Simulation summary

| Compound | Symmetry | System | Theory | Remark | Result |
|---|---|---|---|---|---|
| Ti2Rh2Co3Ni | Fmmm | - | DFT-LDA | - | density of states within about 0.4 eV of the Fermi level 1.239 states/eV per atom |
| tetragonal NbPd$_{2}$Al | P4/mmm, No. 123 | - | SCAN | - | density of states within about 0.4 eV of the Fermi level 0.571 states/eV per atom |
| tetragonal Mn$_{2}$Rh$_{2}$BiSb | P-4m2, No. 115 | - | r²SCAN+rVV10 | - | density of states within about 0.4 eV of the Fermi level 0.610 states/eV per atom; spin polarisation near the Fermi level 1.83 %; largest spin moment on one atom 4.128 μB; energy of mixing from MnRhSb and MnRhBi in the F-43m structure 1.032 meV/atom |
| triclinic Nb$_{3}$Mo$_{2}$WRu$_{3}$Ni$_{3}$ | P-1, No. 2 | - | DFT-LDA | - | density of states within about 0.4 eV of the Fermi level 0.799 states/eV per atom |
| tetragonal MgLaY | I4mm, No. 107 | [110]–[001] shear strain: +3.38% | r2SCAN meta-GGA | - | density of states within about 0.4 eV of the Fermi level 1.150 states/eV per atom; energy relative to the unstrained cell 3.784 meV/atom; shear stress 1.159 GPa |
| monoclinic Re$_{3}$S$_{3}$Se$_{2}$Te | Cm, No. 8 | - | HSE06+D3(BJ) | - | density of states within about 0.4 eV of the Fermi level 0.201 states/eV per atom |
| trigonal ZrTa$_{2}$Rh$_{9}$ | P-3m1, No. 164 | - | r2SCAN meta-GGA | - | density of states within about 0.4 eV of the Fermi level 0.631 states/eV per atom |
| trigonal PbSi$_{5}$C$_{4}$Ge$_{2}$ | P3m1, No. 156 | - | DFT (PBEsol) | - | density of states within about 0.4 eV of the Fermi level 0.247 states/eV per atom |
| orthorhombic CaCdCu$_{4}$O$_{6}$ | Pmm2, No. 25 | - | DFT (PBEsol) | - | density of states within about 0.4 eV of the Fermi level 0.287 states/eV per atom; shear modulus (Hill average) 27.80 GPa; Young's modulus (Hill average) 74.58 GPa; highest zone-centre vibration of the computed cell 610.5 cm⁻¹; energy of mixing from CaCu2O3 and CdCu2O3 in the Pmmn structure 1.643 meV/atom; Poisson's ratio (Hill average) 0.342 |
| monoclinic Zr$_{3}$Te$_{2}$S$_{2}$Se$_{2}$ | Cm, No. 8 | - | rVV10 | - | density of states within about 0.4 eV of the Fermi level 0.249 states/eV per atom; highest zone-centre vibration of the computed cell 286.4 cm⁻¹ |
| orthorhombic Ti$_{2}$Nb$_{2}$SeS | Imma, No. 74 | [010]–[001] shear strain: +3.38% | HSE12s | - | density of states within about 0.4 eV of the Fermi level 0.465 states/eV per atom |
| monoclinic W$_{4}$NbMo$_{3}$ | Cm, No. 8 | - | r2SCAN meta-GGA | - | density of states within about 0.4 eV of the Fermi level 0.448 states/eV per atom; highest zone-centre vibration of the computed cell 279.8 cm⁻¹; energy of mixing from WMo and WNb in the P21/m structure -32.69 meV/atom |
| Sc2TiMgN | P4/mmm | - | DFT-LDA | - | density of states within about 0.4 eV of the Fermi level 0.797 states/eV per atom |
| AuSb2 | Pnnm | - | MS-B86bl | - | density of states within about 0.4 eV of the Fermi level 0.408 states/eV per atom |
| L12 Co$_{3}$Pt | - | - | HSE06 hybrid DFT | doubtful: the cell isn't fully relaxed | density of states within about 0.4 eV of the Fermi level 0.394 states/eV per atom; spin polarisation near the Fermi level -56.74 %; largest spin moment on one atom 2.157 μB |
| trigonal V$_{2}$Sn$_{3}$S$_{7}$Se$_{3}$ | P3m1, No. 156 | - | r²SCAN+D3(BJ) | - | density of states within about 0.4 eV of the Fermi level 0.305 states/eV per atom; spin polarisation near the Fermi level 75.79 %; largest spin moment on one atom 1.342 μB |
| Ti5S2Se6Te2 | P3m1 | +1% biaxial strain in the (0001) plane | vdW-DF3-opt2 | - | density of states within about 0.4 eV of the Fermi level 0.461 states/eV per atom; energy relative to the unstrained cell 1.711 meV/atom; mean in-plane stress, positive in tension 1.214 GPa |
| tetragonal BaYLiAg | I4/mmm, No. 139 | - | HSE06 hybrid DFT | - | density of states within about 0.4 eV of the Fermi level 0.808 states/eV per atom; shear modulus (Hill average) 13.14 GPa; Young's modulus (Hill average) 33.61 GPa; highest zone-centre vibration of the computed cell 293.4 cm⁻¹; energy of mixing from BaYAg2 and BaYLi2 in the P4/mmm structure -17.64 meV/atom; Poisson's ratio (Hill average) 0.279 |
| cubic Ag$_{3}$SbO$_{4}$ | P-43n, No. 218 | - | DFT (PBEsol) | - | density of states within about 0.4 eV of the Fermi level 0.400 states/eV per atom |
| tetragonal MnIr$_{3}$ | P4/mmm, No. 123 | - | r2SCAN meta-GGA | not the ground state | density of states within about 0.4 eV of the Fermi level 0.932 states/eV per atom; highest zone-centre vibration of the computed cell 245.2 cm⁻¹; largest spin moment on one atom 3.465 μB |
| monoclinic Ca$_{4}$LaYSe$_{6}$ | C2/m, No. 12 | - | DFT (PBEsol) | - | density of states within about 0.4 eV of the Fermi level 0.266 states/eV per atom; shear modulus (Hill average) 37.19 GPa; Young's modulus (Hill average) 92.55 GPa; highest zone-centre vibration of the computed cell 241.8 cm⁻¹; energy of mixing from Ca2LaSe3 and Ca2YSe3 in the P-3m1 structure 3.812 meV/atom; Poisson's ratio (Hill average) 0.244 |
| Mg4Mn4Si3Ge | I4mm | +1.5% uniaxial strain along [110] | rev-vdW-DF2 | not the ground state; doubtful: the result may owe much to the strain of another method's geometry | density of states within about 0.4 eV of the Fermi level 0.617 states/eV per atom; spin polarisation near the Fermi level -20.46 %; largest spin moment on one atom 2.142 μB |
| trigonal Re$_{2}$STe$_{3}$ | P-3m1, No. 164 | - | optPBE-vdW | - | density of states within about 0.4 eV of the Fermi level 0.892 states/eV per atom |
| Hf2SnSTeSe4 | P1 | - | rVV10 | - | density of states within about 0.4 eV of the Fermi level 0.366 states/eV per atom; energy of mixing from Hf2SnSSe5 and Hf2SnSTe5 in the Cm structure -0.862 meV/atom |